Y6P2SeS3 (C2/m) / DFT (r2SCAN) / wavelength (dip in reflectance): 530 nm / reflectance (dip in reflectance): 5 %
K2CdZr(C2O4)4·8H2O (I-4) / r²SCAN+rVV10 / elastic constant (C11): 90.9 GPa / elastic constant (C12): 26.6 GPa / elastic constant (C13): 18.7 GPa / elastic constant (C33): 43.5 GPa / elastic constant (C44): 13.0 GPa / elastic constant (C66): 0.1 GPa
MnInWO6 (P42nm, #102) / r²SCAN+U / mean electron effective mass: 4.50 m_e
Ac3Mg2TcO9 (P-3m1, #164) / DFT (r2SCAN) / site moments (Tc): 1.11 μB
NdTmH2Br4 (P-6m2, #187) / r²SCAN+rVV10 shifted to the HSE06 gap / refractive index at 589 nm (across c): 2.18 / refractive index at 589 nm (along c): 2.08
Ca2LuRuO6 (P21/c, #14) / DFT (r2SCAN) / electron density of states mass: 2.4 m_e / effective density of conduction states at 300 K: 9.3e+19 per cm³ / distance to the next conduction band of its spin: 0.21 eV / hole mass: 4.6 m_e / hole density of states mass: 5.3 m_e / effective density of valence states at 300 K: 3.1e+20 per cm³
Tm2CuB4O10 (P21/c, #14) / DFT (r2SCAN) / electron mass (at 12° from [101]): 10 m_e / electron mass (along b): 22 m_e / electron mass (at 26° from [10−1]): 26 m_e
Pt3B2 (R-3c) / DFT (r2SCAN) / mean interband ε2 from 800 to 2500 nm: 18